Simulation summary

- hexagonal CoAl6Ge2 in P-62m: DFT-PBEsol cell volume per atom 15.7 Å³/atom